Within SevenNet-0 (machine-learned potential), Ag3SO4F (space group P-43m, cubic) (-2.4% biaxial strain in the (001) plane) is found to have a strain energy of 0.511 meV/atom and an average in-plane stress (tensile positive) of -0.347 GPa. Rb2AgTlF6 (space group C2/m, monoclinic) (+2% uniaxial strain along [100]) was studied in PET-OMAD-S (machine-learned potential), where its strain energy equals 0.592 meV/atom and its uniaxial normal stress (compression negative) equals 0.537 GPa. Within PET-OMat-S (machine-learned potential), NdNi4Cu (space group Cmmm, orthorhombic) (-1.5% biaxial strain in the (001) plane) is found to have a strain energy of 4.894 meV/atom and an average in-plane stress (tensile positive) of -3.796 GPa. Within DFT-PBEsol, Ga7N2P2As3 (space group R3m) (+3.6% shear strain between [0001] and [1-100]) is found to have a strain energy of 3.251 meV/atom and a σ_shear of 1.573 GPa. Within PET-OMat-S+D3(BJ) (machine-learned potential), Ag3PSe4 (space group Pmn2_1, orthorhombic) (+1.6% biaxial strain in the (100) plane) is found to have a strain energy of 2.751 meV/atom and an average in-plane stress (tensile positive) of 1.136 GPa. Within PET-OMat-S (machine-learned potential), HfCu4Zn (space group F-43m, cubic) (-1.5% uniaxial strain along [110], other dimensions held) is found to have a strain energy of 2.239 meV/atom and a uniaxial normal stress (compression negative) of -3.540 GPa. VPd5 (space group Cmmm) (-2.4% biaxial strain in the (100) plane, other dimensions held) was studied in PET-OMat-S (machine-learned potential), where its strain energy equals 21.95 meV/atom and its average in-plane stress (tensile positive) equals -10.57 GPa. RuCuAl (space group Imma, orthorhombic) (+1% uniaxial strain along [001]) was studied in PET-OMat-S (machine-learned potential), where its strain energy equals 0.796 meV/atom and its uniaxial normal stress (compression negative) equals 1.909 GPa. Ti3GeN2 (space group P6_3/mmc, hexagonal) (-2.25% biaxial strain in the (11-20) plane) was studied in MACE-MPA-0 (machine-learned potential), where its strain energy equals 16.45 meV/atom and its average in-plane stress (tensile positive) equals -10.21 GPa. YAuO2 (space group P6_3/mmc, hexagonal) (-0.5% biaxial strain in the (0001) plane) was studied in DFT-PBEsol, where its strain energy equals 0.554 meV/atom and its average in-plane stress (tensile positive) equals -0.897 GPa. Within r2SCAN+D3(BJ), HfSnS2Te2 (space group P-3m1) (-2% biaxial strain in the (0001) plane) (remark: doubtful) is found to have a strain energy of 8.784 meV/atom. La2AsPO8 (space group I-4, tetragonal) (+1% uniaxial strain along [100]) was studied in PET-OMAD-S (machine-learned potential) (remark: doubtful: the cells may differ in a second way, such as a distortion that only some of them made, so their differences needn't come from the stated change), where its strain energy equals -3.994 meV/atom and its uniaxial normal stress (compression negative) equals -0.595 GPa. TiNb2WCo2 (space group I4mm, tetragonal) (-1.5% biaxial strain in the (001) plane) was studied in SevenNet-0 (machine-learned potential), where its strain energy equals 2.085 meV/atom and its average in-plane stress (tensile positive) equals -1.444 GPa. 4H-zinc sulphide (space group P6_3mc, hexagonal) (+0.5% biaxial strain in the (11-20) plane) was studied in Stillinger-Weber (force field), where its strain energy equals 0.299 meV/atom and its average in-plane stress (tensile positive) equals 0.477 GPa. Within DFT-r2SCAN, CuAlSSe (space group I2_12_12_1, orthorhombic) (+3% biaxial strain in the (010) plane, other dimensions held) (remark: doubtful: two programs disagree under PBEsol) is found to have a strain energy of 17.78 meV/atom. GaAl3AsSb3 (space group P3m1, trigonal) (+1% biaxial strain in the (10-10) plane) was studied in DFT-r2SCAN, where its strain energy equals 2.093 meV/atom and its average in-plane stress (tensile positive) equals 1.204 GPa. BN (boron nitride) (space group P-6m2, hexagonal) (+3% uniaxial strain along [1-100], other dimensions held) was studied in rev-vdW-DF2, where its strain energy equals 20.78 meV/atom and its uniaxial normal stress (compression negative) equals 24.80 GPa. Within EAM (force field), Cu5Al4 (space group I4/mmm, tetragonal) (-1% uniaxial strain along [100]) is found to have a strain energy of 0.735 meV/atom and a uniaxial normal stress (compression negative) of -1.882 GPa. LuGaB2O6 (space group R-3, rhombohedral) (-1.5% biaxial strain in the (0001) plane) was studied in SevenNet-0 (machine-learned potential), where its strain energy equals 5.013 meV/atom and its average in-plane stress (tensile positive) equals -5.380 GPa. Ge3SeTe2 (space group Pmmn) (+1.2% uniaxial strain along [100]) was studied in DFT-r2SCAN, where its strain energy equals 0.741 meV/atom and its uniaxial normal stress (compression negative) equals 0.933 GPa. Within DFT-r2SCAN, Mn4Co8ZnIn3 (space group Pm-3m, cubic) (+1% biaxial strain in the (110) plane, other dimensions held) (remark: doubtful) is found to have a strain energy of 2.358 meV/atom and an average in-plane stress (tensile positive) of 2.763 GPa. Within PET-MAD-S 1.6 (machine-learned potential), PtAuAg2 (space group R-3m, rhombohedral) (-2.4% uniaxial strain along [0001]) is found to have a strain energy of 4.426 meV/atom and a uniaxial normal stress (compression negative) of -3.524 GPa. monoclinic zinc tungstate (+2% uniaxial strain along [001]) was studied in DFT-r2SCAN, where its strain energy equals 2.749 meV/atom and its uniaxial normal stress (compression negative) equals 4.149 GPa. Within GFN1-xTB (tight binding), Nb8V (space group I4/mmm, tetragonal) (-2.4% uniaxial strain along [001]) is found to have a strain energy of 1.809 meV/atom and a uniaxial normal stress (compression negative) of -1.640 GPa.